With LC-ωPBE-D3(BJ)/SMD//B3LYP-D4, we obtain for the aqueous cleavage of the Zr-O bond of Zr(OH)3-OZr(OH)3 (a cluster model of ZrO2) by NH2OH (by its O) (3 further explicit waters, etchant at 1 mol/L, a path on which the metal first binds the new group) (remark: this method missed its lab check; includes the metal's uptake of water; the metal may hold too few waters; forms with a further bridge, which can be much lower, were left out) a Gibbs energy of the reactant complex relative to the separated reactants (25 °C) of -52.0 kJ/mol, a Gibbs energy of the intermediate relative to the separated reactants (with the bond whole and a new group other than water on the metal, 25 °C) of -95.5 kJ/mol, a Gibbs energy of the second transition state relative to the separated reactants (Zr-O breaks, 25 °C) of -44.8 kJ/mol and a Gibbs energy of the product complex relative to the separated reactants (25 °C) of -70.2 kJ/mol. Calculations on the aqueous cleavage of the Si-C bond of Si(OH)-CH2 at a corner of the cage Si4(CH2)6, whose other corners bear H (a cluster model of SiC) by water (3 additional explicit waters, pure water, dissociative mechanism) with ωB97M-V/C-PCM//B3LYP-D4 (remark: this method missed its lab check) yield a Gibbs energy of the reactant complex relative to the separated reactants (25 °C) of 17.8 kJ/mol, a Gibbs energy of the first transition state relative to the separated reactants (Si-C breaks and 3 H transfers, 25 °C) of 216.6 kJ/mol, a Gibbs energy of the intermediate relative to the separated reactants (with the bond broken and nothing in its place, 25 °C) of 120.4 kJ/mol and a Gibbs energy of the product complex relative to the separated reactants (25 °C) of -55.7 kJ/mol. With r²SCAN-D4/SMD//B3LYP-D4, we obtain for the aqueous-phase reaction of HF plus H3O⁺ with the yttrium silicate model cluster Y(OH)2(H2O)–OSi(OH)3 that breaks the Y–O bond (reactants plus 3 explicit H2O, preformed etchant complex conc. 1 M, incoming group attaches to the metal first) (remark: this method missed its lab check; includes the metal's uptake of water; the metal may hold too few waters; forms with a further bridge, which can be much lower, were left out) a Gibbs energy of the reactant complex relative to the separated reactants (25 °C) of -155.7 kJ/mol, a Gibbs energy of the first transition state relative to the separated reactants (Y-F forms, 25 °C) of -133.4 kJ/mol, a Gibbs energy of the intermediate relative to the separated reactants (with the bond whole and a new group other than water on the metal, 25 °C) of -168.4 kJ/mol, a Gibbs energy of the second transition state relative to the separated reactants (Y-O breaks, 25 °C) of -126.1 kJ/mol and a Gibbs energy of the product complex relative to the separated reactants (25 °C) of -145.0 kJ/mol. With PBE0-D3(BJ)/SMD//B3LYP-D4, we obtain for the OH⁻/N(CH3)4⁺-driven aqueous cleavage of the Si-N bond in the SiO_xN_y model cluster Si(OSiH3)(NH2)2-NHSiH3 (3 extra explicit H2O, [preassociated etchant] = 1 M, associative mechanism) (remark: this method missed its lab check) a Gibbs energy of the reactant complex relative to the separated reactants (25 °C) of 20.5 kJ/mol, a Gibbs energy of the first transition state relative to the separated reactants (Si-O forms, 25 °C) of 49.8 kJ/mol, a Gibbs energy of the first intermediate relative to the separated reactants (adduct, 25 °C) of 10.1 kJ/mol, a Gibbs energy of the second transition state relative to the separated reactants (H transfer, 25 °C) of 47.1 kJ/mol, a Gibbs energy of the second intermediate relative to the separated reactants (adduct, 25 °C) of 47.3 kJ/mol and a Gibbs energy of the third transition state relative to the separated reactants (Si-N breaks, 25 °C) of 55.7 kJ/mol. With ωB97M-V/SMD//B3LYP-D4, we obtain for the aqueous cleavage of the Si-N bond of SiF3-N(SiH3)2 (a cluster model of silicon nitride) by HF2⁻ (1 further explicit water, etchant at 1 mol/L, associative path) (remark: this method missed its lab check; with so few waters the separated reactants lie too high, so the etchant seems too reactive) a Gibbs energy of the reactant complex relative to the separated reactants (25 °C) of 34.4 kJ/mol, a Gibbs energy of the first intermediate relative to the separated reactants (adduct, 25 °C) of -26.5 kJ/mol, a Gibbs energy of the second transition state relative to the separated reactants (Si-O forms and 2 H transfers, 25 °C) of 19.4 kJ/mol, a Gibbs energy of the second intermediate relative to the separated reactants (adduct, 25 °C) of -33.4 kJ/mol, a Gibbs energy of the third transition state relative to the separated reactants (Si-N breaks, 25 °C) of -31.4 kJ/mol and a Gibbs energy of the product complex relative to the separated reactants (25 °C) of -71.0 kJ/mol. With ωB97M-V/SMD//B3LYP-D4, we obtain for H3PO4-facilitated water attack on cluster-modeled SiCN (Si(OH)3-NHSi(CH3)3) with Si-N bond rupture in an aqueous medium (explicit solvation by 3 further H2O, 1 mol dm⁻³ etchant, by an associative mechanism) (remark: this method missed its lab check) a Gibbs energy of the reactant complex relative to the separated reactants (25 °C) of -1.8 kJ/mol, a Gibbs energy of the first transition state relative to the separated reactants (Si-O forms, 25 °C) of 26.5 kJ/mol, a Gibbs energy of the first intermediate relative to the separated reactants (adduct, 25 °C) of 23.1 kJ/mol, a Gibbs energy of the second intermediate relative to the separated reactants (adduct, 25 °C) of 17.4 kJ/mol, a Gibbs energy of the third transition state relative to the separated reactants (Si-N breaks, 25 °C) of 29.2 kJ/mol and a Gibbs energy of the product complex relative to the separated reactants (25 °C) of -59.1 kJ/mol. With PBE0-D3(BJ)/SMD//B3LYP-D4, we obtain for the aqueous cleavage of the Si-C bond of SiF3-CH3 (a cluster model of a low-k organosilicate) by water (6 further explicit waters, in pure water, associative path) (remark: this method missed its lab check) a Gibbs energy of the reactant complex relative to the separated reactants (25 °C) of 27.1 kJ/mol, a Gibbs energy of the first transition state relative to the separated reactants (Si-O forms, 25 °C) of 38.0 kJ/mol, a Gibbs energy of the first intermediate relative to the separated reactants (adduct, 25 °C) of 31.8 kJ/mol, a Gibbs energy of the second intermediate relative to the separated reactants (adduct, 25 °C) of 21.4 kJ/mol, a Gibbs energy of the third transition state relative to the separated reactants (Si-C breaks and H transfer, 25 °C) of 137.8 kJ/mol and a Gibbs energy of the product complex relative to the separated reactants (25 °C) of -63.1 kJ/mol. Calculations on H2PO4⁻-induced Si–N scission of Si(OSiH3)3-NHSiH3 (SiON cluster model) in water (explicit solvation by 3 further H2O, 1 mol dm⁻³ etchant, by an associative mechanism) with ωB97M-V/SMD//B3LYP-D4 (remark: this method missed its lab check) yield a Gibbs energy of the reactant complex relative to the separated reactants (25 °C) of 27.6 kJ/mol, a Gibbs energy of the first transition state relative to the separated reactants (Si-O forms, 25 °C) of 40.2 kJ/mol, a Gibbs energy of the first intermediate relative to the separated reactants (adduct, 25 °C) of 33.4 kJ/mol, a Gibbs energy of the second transition state relative to the separated reactants (2 H transfers, 25 °C) of 65.3 kJ/mol, a Gibbs energy of the second intermediate relative to the separated reactants (adduct, 25 °C) of 13.4 kJ/mol and a Gibbs energy of the third transition state relative to the separated reactants (Si-N breaks, 25 °C) of 21.4 kJ/mol. With ωB97M-V/C-PCM//B3LYP-D4, we obtain for Si-N bond breaking by HF2⁻(aq) in SiCN modeled as a Si(OH)3-N(CH3)SiH3 cluster (explicit solvation by 3 further H2O, 1 mol dm⁻³ etchant, by an associative mechanism) (remark: this method missed its lab check) a Gibbs energy of the reactant complex relative to the separated reactants (25 °C) of 3.2 kJ/mol, a Gibbs energy of the first transition state relative to the separated reactants (Si-F forms, 25 °C) of 56.6 kJ/mol, a Gibbs energy of the intermediate relative to the separated reactants (adduct, 25 °C) of -0.2 kJ/mol, a Gibbs energy of the second transition state relative to the separated reactants (Si-N breaks, 25 °C) of 3.6 kJ/mol and a Gibbs energy of the product complex relative to the separated reactants (25 °C) of -35.2 kJ/mol. With DLPNO-CCSD(T)/CBS//B3LYP-D4 plus ωB97M-V/SMD solvation, we obtain for the aqueous-phase hydrolysis of the Al-P linkage by H3O⁺ in the Al(OH)2(H2O)-PH2 cluster representing AlP (microsolvated by 3 additional H2O, c(etchant) = 1 mol/L, bond hydrolysis) (remark: this method missed its lab check; includes the metal's uptake of water; the metal may hold too few waters) a Gibbs energy of the reactant complex relative to the separated reactants (25 °C) of -4.5 kJ/mol, a Gibbs energy of the first transition state relative to the separated reactants (2 H transfers, 25 °C) of 35.9 kJ/mol, a Gibbs energy of the intermediate relative to the separated reactants (with the bond whole and no new group other than water on the metal, 25 °C) of -57.8 kJ/mol and a Gibbs energy of the product complex relative to the separated reactants (25 °C) of -82.5 kJ/mol. Calculations on the aqueous cleavage of the Ga-O bond of Ga(OH)F(H2O)-OGa(OH)2(H2O) (a cluster model of Ga2O3) by HF2⁻ (3 further explicit waters, etchant at 1 mol/L, a path on which the metal first binds the new group) with ωB97M-V/SMD//B3LYP-D4 (remark: this method missed its lab check; includes the metal's uptake of water; the metal may hold too few waters; forms with a further bridge, which can be much lower, were left out) yield a Gibbs energy of the reactant complex relative to the separated reactants (25 °C) of -17.5 kJ/mol and a Gibbs energy of the first transition state relative to the separated reactants (Ga-F forms, 25 °C) of 3.7 kJ/mol. Calculations on Al–O bond cleavage by HF in the aluminum silicate cluster model Al(OH)2(H2O)-OSi(OH)3 in aqueous solution (3 extra explicit H2O, [etchant] = 1 M, incoming ligand coordinates to the metal first) with ωB97M-V/C-PCM//B3LYP-D4 (remark: this method missed its lab check; includes the metal's uptake of water; the metal may hold too few waters; forms with a further bridge, which can be much lower, were left out) yield a Gibbs energy of the reactant complex relative to the separated reactants (25 °C) of -18.8 kJ/mol and a Gibbs energy of the second transition state relative to the separated reactants (H transfer, 25 °C) of -24.5 kJ/mol. Calculations on the wet-etch step in which aqueous F⁻ breaks the Si-O bond of the SiO2 cluster model Si(OH)2F-OSiH3 (explicit solvation by 6 further H2O, 1 mol dm⁻³ etchant, by an associative mechanism) with r²SCAN-D4/SMD//B3LYP-D4 (remark: this method missed its lab check) yield a Gibbs energy of the reactant complex relative to the separated reactants (25 °C) of -8.4 kJ/mol, a Gibbs energy of the first transition state relative to the separated reactants (Si-F forms, 25 °C) of 18.8 kJ/mol, a Gibbs energy of the intermediate relative to the separated reactants (adduct, 25 °C) of -7.6 kJ/mol, a Gibbs energy of the second transition state relative to the separated reactants (Si-O breaks, 25 °C) of 43.3 kJ/mol and a Gibbs energy of the product complex relative to the separated reactants (25 °C) of 6.7 kJ/mol. Calculations on the aqueous cleavage of the Si-O bond of Si(OH)3-OSiH3 (a cluster model of SiO2) by H3PO4 (4 further explicit waters, etchant at 1 mol/L, associative path) with ωB97M-V/SMD//B3LYP-D4 (remark: this method missed its lab check) yield a Gibbs energy of the reactant complex relative to the separated reactants (25 °C) of 25.6 kJ/mol, a Gibbs energy of the intermediate relative to the separated reactants (adduct, 25 °C) of 54.5 kJ/mol, a Gibbs energy of the second transition state relative to the separated reactants (Si-O breaks and H transfer, 25 °C) of 72.1 kJ/mol and a Gibbs energy of the product complex relative to the separated reactants (25 °C) of 27.4 kJ/mol. Calculations on Si-Br cleavage in Si(SiH3)3-Br by F⁻ (halogen-etched Si cluster model, aqueous) (explicit solvation by 2 further H2O, 1 mol dm⁻³ etchant, by an associative mechanism) with LC-ωPBE-D3(BJ)/SMD//B3LYP-D4 (remark: this method missed its lab check) yield a Gibbs energy of the reactant complex relative to the separated reactants (25 °C) of 32.0 kJ/mol, a Gibbs energy of the intermediate relative to the separated reactants (adduct, 25 °C) of -37.5 kJ/mol and a Gibbs energy of the product complex relative to the separated reactants (25 °C) of -46.8 kJ/mol. Calculations on the wet-chemical oxidation of the Si-Ge bond in SiGe (Si(GeH3)2(OH)-GeH3 cluster) by F⁻-containing aqueous H2O2 (3 additional explicit water molecules, 1 M preassociated etchant, stepwise oxidation) with ωB97M-V/SMD//B3LYP-D4 (remark: this method missed its lab check) yield a Gibbs energy of the reactant complex relative to the separated reactants (25 °C) of 5.1 kJ/mol, a Gibbs energy of the first transition state relative to the separated reactants (Si-O forms and H transfer, 25 °C) of 59.4 kJ/mol, a Gibbs energy of the intermediate relative to the separated reactants (adduct, 25 °C) of 51.6 kJ/mol, a Gibbs energy of the second transition state relative to the separated reactants (Ge-O forms, Si-Ge breaks, O-O breaks and H transfer, 25 °C) of 79.2 kJ/mol and a Gibbs energy of the product complex relative to the separated reactants (25 °C) of -432.9 kJ/mol.